Crystal  Case  Theory  Remark  Activation barrier (from the adsorbed state) [eV]  Transition-state energy (relative to the separated reactants) [eV]  Reverse barrier (from the adsorbed products) [eV]  Overall barrier (largest rise from any state to a later one, desorption included) [eV]
α-cristobalite SiO₂(101) surface with 4.9 single silanols/nm²  etch step (*O)SiF2(CH3) + HF(g) + H2O(g) → *OH + H2O(g) + SiF3(CH3)(g) (HF breaking the last Si-O back bond, with H2O as the proton's relay), 1.63 nm² cell  HSE06-D3(BJ)//r2SCAN+rVV10  r2SCAN+rVV10 missed its lab check on barriers  1.03  -0.34  0.63  1.44